Crystal & Symmetry & System & Method & Remark & Result \\
\hline
SiC & F-43m & 90° Shockley partial dislocation, Burgers vector 1/6⟨112⟩, line along ⟨110⟩, glide plane (111), core structure: glide set, with the single-period reconstruction, dipole array with cores 15 Å apart & r2SCAN & not checked against measurements & most acute bond angle at the silicon core 94 degrees; maximum bond angle at the Si core 134 degrees; lower bound of the signed atomic volume change (Voronoi, vs. bulk) at the silicon core -5.6 %; maximum change in atomic Voronoi volume relative to bulk at the Si core 13.0 % \\
uncharged 180° domain wall in an NbOI2-type monolayer of NbOI2 & - & at +2% strain along the metal-oxygen chain axis with the other axis held, started within a pair of chains, two walls per 4 cells & r2SCAN+rVV10 & not checked against measurements; the wall may be at a saddle, and functionals differ widely & σDW (negative if stripe domains are more stable) 1.45 meV/Å; wall width (from the steepest gradient between rows) 3.2 Å; peak polar displacement between the walls normalised to that of the uniformly polarised layer 1 \\
bare Ru(0001) & - & reaction TiI4 → TiI3* + I*, 1.01 nm² cell & r2SCAN+rVV10 & - & lower bound on the imaginary frequency along the reaction coordinate at the transition state 20 1/cm; zero-point energy correction to the transition-state energy relative to the separated reactants 0.00 eV \\
Ir & Fm-3m & freestanding 0.68-nm-thick (110)-oriented thin film, 5 atomic layers, with 9.5 Cl atoms/nm² adsorbed in an ordered layer on the top face & RPBE on rescaled r2SCAN geometries & not checked against measurements; the adsorbed atoms are so close that they probably repel and overlap & energy of adsorption per chlorine atom from 1/2 Cl2, negative when bound, neglecting zero-point vibrations -1.21 eV \\
interface model of orthorhombic Hf0.5Zr0.5O2(100) on a-SiO2 & - & O atom (bonded to 1 H at 0.97 Å, 1 Zr at 2.13 Å and 1 Hf at 2.18 Å; bonded to the added H; 1.1 Å into the orthorhombic Hf0.5Zr0.5O2 from the interface) at interstitial H (charge +1; 0.4 Å into the orthorhombic Hf0.5Zr0.5O2 from the interface) in a stack & PBEsol ΔSCF on HSE06 geometries & atoms' shifts narrowly missed their lab check; one small model of the interface; the alloy is an ordered stand-in & O 1s BE shift vs. the same atom without the defect 2.14 eV; O 1s initial-state shift referenced to the same atom without the defect 1.28 eV; contribution of final-state screening to the oxygen 1s XPS shift compared with the same atom without the defect 0.86 eV \\
(0001) slab in vacuum with 3 cation layers cleaved from bulk wurtzite GaN (space group P6_3mc) & - & 2×2 cell, with 3 × (F⁻ added on the positive face and H⁺ added on the negative face) per 35 Å² cell & LDA on r2SCAN+rVV10 geometries & not checked against measurements & specific surface energy (mean of both faces, relative to the crystal and free HF at 0 K) 0.12 J/m^2; total energy minus the energies of bulk wurtzite (B4, P63mc) and isolated HF at 0 K 44.5 meV per cation \\
an adlayer of NH on Si-terminated ZrSi2(021) (axes c < a < b) & - & 0.92 nm² cell & rev-vdW-DF2 & not checked against measurements; the surface itself rearranges & average formation energy per adsorbate at a coverage of 8.7 nm⁻², relative to gas-phase NH3 and H2 -0.62 eV; average formation energy per adsorbate at a coverage of 10.9 nm⁻², relative to gas-phase NH3 and H2 -0.58 eV; average formation energy per adsorbate at a coverage of 13.1 nm⁻², relative to gas-phase NH3 and H2 -0.48 eV \\
B-Ta2O5 & C2/c & H on O's site, on the 8f site with 2 Ta neighbours at a mean 1.92 Å, in the growth that favours it most, with chemical potentials relative to the elements of -0.71 eV for H and -4.29 eV for O & r2SCAN with HSE06 band edges & not checked against measurements & E_f(q = +1, EF = E_VBM) -2.62 eV; midgap formation energy -0.25 eV \\
layered hexagonal (held flat) Ga0.75Sc0.25N with In on 2.08% of the cation sites & - & stress-free, one quasi-random Ga35Sc12InN48 cell & PBEsol & not checked against measurements & a-axis length 3.425 Å; c 4.580 Å \\
amorphous mixed oxide of indium, gallium and zinc in the atomic proportions 1:3:6 & - & In atom (bonded to 6 O; 3.62 Å from the defect) at an O vacancy (charge 0; the missing O was bonded to 4 Zn; nearest metals Zn at 1.6 Å, Zn at 1.7 Å, Zn at 1.8 Å, Zn at 1.9 Å and Zn at 2.7 Å) & r2SCAN & such values missed their lab check, which had only other elements; a learned potential made the glass & ¹¹⁵In NMR quadrupolar coupling parameter C_Q -118 MHz; electric-field-gradient (EFG) asymmetry η 0.38 \\
[Cu(CH2N5)2(H2O)3] in aqueous solution & - & square pyramidal, doublet, ligand bound by 2 ring N; ligand, in any protonation state: 5-aminotetrazolate & ωB97M-V/SMD//B3LYP-D4 with no outer waters & - & lowest Wiberg bond order from Cu to the ligand's ring N 0.26; highest Wiberg bond order from Cu to the ligand's ring N 0.27; lowest Cu–O(H2O) WBI 0.07; largest Cu–O(water) Wiberg bond index 0.16 \\
sinoite (Si2ON2) & - & As at the N position & r2SCAN with HSE06 band edges & such peaks were too low in GaN & photoluminescence peak energy for radiative recombination of a valence-band hole with the defect in charge state -2 2.90 eV \\